Task: estimate the PET-OMat-S (machine-learned potential) result for KLaSn2O6 [P4/mmm] (+2.4% biaxial strain in the (001) plane).
Answer: volume 14.4 Å³ per atom